Calculated properties

Compound	Case	Method	Remark	Initial-state Ga 1s core-level shift (CLS) from the mean Ga binding energy in the defect-free film [eV]	Defect-induced initial-state shift in the Ga 1s binding energy of the same atom [eV]
amorphous-phase InGaZnO<sub>4</sub>	Ga atom (bonded to 4 O; 2.07 Å from the defect) at an O vacancy (charge +2; the missing O was bonded to 1 Ga and 3 Zn; nearest metals Zn at 2.1 Å, Zn at 2.1 Å, Ga at 2.1 Å, Zn at 2.3 Å and Ga at 3.1 Å)	r2SCAN	not checked against measurements; a learned potential made the glass; without the cell's charged background, about 0.2 eV higher per unit of positive charge; with the core hole its sign may differ	-0.04	0.12
amorphous-phase Ga<sub>2</sub>O<sub>3</sub>	Ga atom (bonded to 6 O; to 5 O without the defect; 3.77 Å from the defect) at an O vacancy holding one H (charge +1; as H on metal; the missing O was bonded to 3 Ga; nearest metals Ga at 1.9 Å, Ga at 2.2 Å, Ga at 2.3 Å, Ga at 3.3 Å and Ga at 3.7 Å)	r2SCAN	not checked against measurements; a learned potential made the glass; without the cell's charged background, about 0.2 eV higher per unit of positive charge; with the core hole its sign may differ	-0.17	0.03